Simulation summary

We ran r2SCAN+rVV10 with HSE06 band edges on the tetragonal LaOBr (001)/cubic BaSnO₃ (100) interface, lattice match 2 and found that its valence offset (film less substrate) is -1.01 eV and its conduction offset (film less substrate) is 1.43 eV. We ran r2SCAN+rVV10 with HSE06 band edges on the tetragonal InGaAs₂ (100) [zincblende (110)]/hexagonal MoSe₂ (0001) interface, lattice match 2 and found that its valence offset (film less substrate) is 0.504 eV and its conduction offset (film less substrate) is -0.339 eV.